| crystal | space group | method | computed min. direct gap [eV] |
|---|---|---|---|
| WMo3Se2Te6 | P3m1 | HSE06@PBE | 0.898 |